Calculated properties

Q: What does HSE06 ΔSCF on r²SCAN+rVV10 geometries give for a surface Zn atom (bonded to 2 F and 2 O, and to Br of the adsorbate; 2.6 Å below the adsorbate-free surface's top heavy atom) beside reacted HBr (split into Br (on Zn) and H (on O)) on fluorinated wurtzite ZnO(10-10) with 11.9 F per nm² (coverage = 0.75/nm2) (remark: its lab check passed, but had no case like this; the surface is metastable, as it has a lower form; other products may be lower)?
A: The core-level Zn 2p3/2 binding-energy shift (relative to the substrate's own line) is 0.64 eV.